Simulation summary

formula, system, method, mean length of its Cu–Cu bonds with the surface prior to the kick [Å], mean chlorine-copper bond length to the surface before the kick [Å], Cu–Cl distance inside the group before the recoil kick [Å], total Bader charge of the group before recoil [e], Bader partial charge on the recoil copper atom before it is kicked [e], average QTAIM charge of the Cu atoms directly bonded to it before the impulse [e]
Cl-modified Cu(100) (1.0 Cl nm⁻² added to the bare surface), "recoil ejection of CuCl from the surface, kick along the outward normal to the group CuCl as a whole with ligands that it shared with its neighbours, which has 8 Cu-Cu and 3 Cl-Cu bonds to the surface and whose Cu lies 1.67 Å below the highest atom, 1.01 nm² cell at 0 K", r2SCAN, 2.53, 2.47, 2.46, -0.46, 0.12, 0.04